Crystal; Space group; Case; Method; Remark; Result
NaAg2TcBr8; P2/m; -; r²SCAN+rVV10; -; "NN Tc–Br separation 2.51 angstrom; NN Ag–Br separation 2.65 angstrom; NN Na–Br separation 2.88 angstrom"
Ba3Al3As5; R-3c; C(As) defect, 36f site at (0.06, 0.2, 0.31), most favorable growth conditions for the defect; r²SCAN+rVV10 with HSE06 band edges; further charges may be stable; formation energy for EF in the middle of the band gap 1.66 eV
LaZnSbO; P4/nmm; C(Sb) defect, optimal growth conditions for forming the defect; r²SCAN with HSE06 band edges; -; "formation energy at the VBM for charge state 0 2.99 eV; formation energy at the VBM for charge state -1 3.00 eV"
half-Heusler ThRhSb; -; (110) face, ThRhSb-terminated, with ThRhSb beneath; r²SCAN+rVV10; -; "position of filled surface states above the valence band edge 0.20 eV; offset of the empty surface band minimum below the bulk CBM 0.30 eV; mean in-plane tensile surface stress 1.6 N/m"